Computed values

Compound & Space group & Method & C$_{abs}$/V of a small sphere in water (400–700 nm) [μm²/μm³] & C$_{abs}$/V of a small sphere in water (700–1350 nm) [μm²/μm³] \\
\hline
yttrium tin antimonide Y$_{2}$Sn$_{3}$Sb & I4$_{1}$/amd & r2SCAN meta-GGA & 16 & 4.7 \\
calcium nickel carbide Ca$_{3}$Ni$_{7}$C$_{2}$ & R$\bar{3}$m & r2SCAN meta-GGA & 20 & 5.6 \\